Calculated properties

* 4H-SiC (P63mc), C on Si's site next to Sc on Si's site, 4H polytype, charge 0, spin 1/2, on the hexagonal site of Si and the quasi-cubic site of Si, about Cs symmetry, nucleus: Si with 4 C at 1.84 to 1.88 Å, 1.86 Å from the atom with the most spin, mean of 2 alike: r²SCAN on HSE06 geometries (remark: the isotropic part lacks core polarization) ²⁹Si isotropic hyperfine coupling constant 29.2 MHz, anisotropic part b of the silicon-29 hyperfine interaction (where A∥ = a + 2b) 0.57 MHz
* diamond cubic Si (Fd-3m), Bi on Si's site next to S on Si's site, charge 0, spin 1/2, about Cs symmetry, nucleus: Si with 4 Si at 2.36 to 2.37 Å, 5.85 Å from the atom with the most spin, mean of 2 alike: HSE (remark: probably depends on the cell's size; the isotropic part lacks core polarization) ²⁹Si isotropic hyperfine coupling constant -22.1 MHz, anisotropic part b of the silicon-29 hyperfine interaction (where A∥ = a + 2b) -0.57 MHz
* β-Si3N4, substitutional Tc on the Si site, charge -2, spin 1/2, about C1 symmetry, nucleus: Si with 4 N at 1.64 to 1.77 Å, 2.94 Å from the atom with the most spin: PBEsol on HSE06 geometries (remark: the isotropic part lacks core polarization) ²⁹Si isotropic hyperfine coupling constant -17.9 MHz, anisotropic part b of the silicon-29 hyperfine interaction (where A∥ = a + 2b) -1.25 MHz
* alpha-quartz SiO2 (P3221, #154), substitutional P on the Si site adjacent to substitutional Hf on the Si site, charge 0, spin 1/2, about C1 symmetry, nucleus: Si with 4 O at 1.61 to 1.62 Å, 3.04 Å from the atom with the most spin: r²SCAN on HSE06 geometries (remark: this charge is never the stable one; the isotropic part lacks core polarization) ²⁹Si isotropic hyperfine coupling constant -36.3 MHz, anisotropic part b of the silicon-29 hyperfine interaction (where A∥ = a + 2b) -3.21 MHz